crystal & space group & theory & density of states within about 0.4 eV of the Fermi level [states/eV per atom] & spin polarisation near the Fermi level [%] & largest spin moment on one atom [μB] \\
\hline
Fe4Pt5 & I4/mmm, tetragonal & DFT-r2SCAN & 0.779 & -55.29 & 3.333 \\